Calculated properties

HSE06 predicts that In<sub>Sn</sub> in cassiterite (tin(IV) oxide) (charge state -1) has a distance between In and its 2 nearest O neighbours of 2.12 Å, an In–O stretching force constant for the 2 nearest O neighbors of 6.4 eV/Å², an indium–oxygen separation for the 3rd to 6th closest neighbouring oxygen atoms of 2.14 Å and a radial force constant per pair for the 3rd to 6th shortest In–O distances of 5.8 eV/Å².